HgCdTe2 (P3m1), (10-12) surface, ending in half a plane of Cd over Te, from the bulk band edges by hybrid DFT (HSE06) -> ionization energy 5.70 eV
elpasolite Cs2LiLuCl6, (1 1 1) facet, a half layer of Li termination above CsCl3, from the bulk band edges by r2SCAN+rVV10 -> ionization energy 6.83 eV
triclinic WO3 (P-1, no. 2), (0 1 0) facet, 2 O termination above W2O4, from the bulk band edges by hybrid DFT (HSE06) -> ionization energy 8.88 eV
Gd(NO3)(OH)2 (P21, no. 4), (1 0 -1) facet, a half layer of O termination above N (out of NO), O (out of GdO), O, Gd (out of GdO), O (out of NO), H, H, a half layer of O and 2 O, from the bulk band edges by r2SCAN+rVV10 -> ionization energy 8.48 eV
BaYCuS3 (Cmcm, no. 63), (1 0 0) facet, BaYCuS3 termination above BaYCuS3, from the bulk band edges by DFT (r2SCAN) -> ionization energy 4.13 eV
La2O2(SO4) (C2/c), (310) surface, ending in O over 4 O, from the bulk band edges by DFT (r2SCAN) -> ionization energy 6.71 eV
cubic double perovskite Sr2CrNbO6, (1 1 1) facet, a half layer of Cr termination above SrO3, from the bulk band edges by r2SCAN+U -> ionization energy 4.02 eV
Ag2FeSnSe4 (Pmn21), (010) surface, ending in 2 Se over 2 Ag, from the bulk band edges by r2SCAN+rVV10 -> ionization energy 5.06 eV
Cs2U2O7 (C2/m, no. 12), (0 1 0) facet, Cs2U2O7 termination above Cs2U2O7, from the bulk band edges by DFT (r2SCAN) -> ionization energy 4.57 eV
MgCdZn2Se4 (I-42m, no. 121), (0 0 1) facet, a half layer of Zn termination above 2 Se, from the bulk band edges by hybrid DFT (HSE06) -> ionization energy 6.22 eV
BiScO3 (R3c, no. 161), (10-10) facet, O termination above O and BiSc, from the bulk band edges by hybrid DFT (HSE06) -> ionization energy 6.49 eV
Cd8Te7Se (F-43m, no. 216), (1 1 0) facet, Cd4Te4 termination above Cd4Te3Se, from the bulk band edges by r2SCAN+rVV10 -> ionization energy 5.56 eV
monoclinic GaTe (C2/m, no. 12), (2 0 -1) facet, Te termination above Te and Te, from the bulk band edges by r2SCAN+rVV10 -> ionization energy 4.93 eV [lab value: GaTe (C2/m): ionisation energy = 4.95 eV]
double perovskite Sr2NiUO6, (0 0 1) facet, 2 O termination above NiU, from the bulk band edges by hybrid DFT (HSE06) -> ionization energy 4.99 eV
tetragonal spinel LiZnNbO4 (P4322, no. 95), (0 0 1) facet, a half layer of Zn termination above O, from the bulk band edges by DFT (r2SCAN) -> ionization energy 7.22 eV
C4H16I4N2O2Pb (P21/c), (001) surface, ending in H over HI, from the bulk band edges by hybrid DFT (HSE06) -> ionization energy 5.65 eV
BaTeO4 (P21/c), (001) surface, ending in O over Ba, from the bulk band edges by DFT (r2SCAN) -> ionization energy 5.62 eV
CrPSe3 (P21/m, no. 11), (0 0 1) facet, PSe termination above 2 Se, from the bulk band edges by r2SCAN+rVV10 -> ionization energy 5.05 eV
monoclinic SiP2O7, (1 0 0) facet, 2 O termination above O and O, from the bulk band edges by DFT (r2SCAN) -> ionization energy 9.36 eV
monoclinic CuF2, (1 1 -1) facet, F termination above F and 2 Cu, from the bulk band edges by DFT (r2SCAN) -> ionization energy 7.26 eV
Sr7Hf(BO3)6 (R-3, no. 148), (31-42) facet, 2 O termination above O and BO, from the bulk band edges by DFT (r2SCAN) -> ionization energy 5.83 eV
CdSb2 (Pna21), (110) surface, ending in Cd over CdSb2, from the bulk band edges by r2SCAN+rVV10 -> ionization energy 4.44 eV
La3VO6 (Cmc21, no. 36), (1 1 0) facet, O termination above La, O and V, from the bulk band edges by hybrid DFT (HSE06) -> ionization energy 3.17 eV
In4As3P (Pmm2, no. 25), (1 0 0) facet, In2AsP termination above In2As2, from the bulk band edges by hybrid DFT (HSE06) -> ionization energy 5.27 eV
Ca2YW2O8(AsO4) (I41/a, no. 88), (1 1 6) facet, O termination above O, O and O, from the bulk band edges by hybrid DFT (HSE06) -> ionization energy 8.57 eV
RuSbTe (P21, no. 4), (0 1 0) facet, Sb termination above Ru, from the bulk band edges by DFT (r2SCAN) -> ionization energy 5.06 eV
gamma-MnS (P63mc, no. 186), (21-30) facet, MnS termination above MnS, from the bulk band edges by hybrid DFT (HSE06) -> ionization energy 6.89 eV
RbCrI3 (C2/c, no. 15), (1 0 0) facet, I termination above Rb, from the bulk band edges by r2SCAN+U+rVV10 -> ionization energy 4.69 eV
cubic double perovskite Sr2AlSbO6, (1 0 0) facet, AlSbO4 termination above Sr2O2, from the bulk band edges by DFT (r2SCAN) -> ionization energy 6.12 eV
CaAgPO4 (Cmcm, no. 63), (0 0 1) facet, a half layer of Ca termination above O, from the bulk band edges by hybrid DFT (HSE06) -> ionization energy 5.27 eV
pyrite-type PtP2 (Pa-3), (111) surface, ending in 3 P over P, from the bulk band edges by hybrid DFT (HSE06) -> ionization energy 5.86 eV
CaFeF5 (P21/c), (10-4) surface, ending in half a plane of F over half a plane of CaFeF, half a plane of F and 2 F, from the bulk band edges by hybrid DFT (HSE06) -> ionization energy 9.06 eV